Calculated properties

[HSE] IrB4 (R-3m), on the lattice of NiB4: calculated electronic band gap = 0.00 eV
[HSE] InAlSb2 (R3m), +0.8% uniaxial strain along [11-20]: calculated electronic band gap = 1.00 eV
[MN15] InGaPAs (Pmm2), -3.6% uniaxial strain along [001]: calculated electronic band gap = 2.48 eV
[GW (G₀W₀@r2SCAN)] CdMg2S2Se (R3m), at 2 GPa: calculated electronic band gap = 3.09 eV